Simulation summary

With r²SCAN with independent particles and G0W0's gap, at long wavelengths, we obtain for CaDy16HfSe8S19 [Cm] (gap: G0W0, wavelength: 589, thickness: 500) an independent-particle refractive index in the long-wavelength limit of 2.32 and a Δn(ω→0) in the IPA of 0.113.